Calculated properties

adsorbate-free Ir (111) facet, surface Ir atom (bonded to 9 Ir, and to 2 C of the adsorbate; 0.2 Å above the adsorbate-free surface's top heavy atom) beside intact adsorbed Ir(acac)3, surface coverage 0.63 nm⁻² by r2SCAN on r2SCAN+rVV10 geometries => atoms-in-molecules (AIM) charge on Ir in the ground state 0.05 e, Bader charge of Ir with the core hole (hole charge included) -0.10 e